LAK on r2SCAN geometries gives a Zn atom (bonded to 5 O; 2.84 Å from the defect) at interstitial H (charge -1; as H on metal; nearest metals Zn at 1.6 Å, Ga at 2.0 Å, Zn at 2.2 Å, Zn at 2.8 Å and Ga at 2.9 Å) in amorphous phase of InGaZnO4 (3 K/ps quench) (remark: such values missed their lab check; a learned potential made the glass; usually not the lowest form at this charge) a C_Q(⁶⁷Zn) of 17.4 MHz.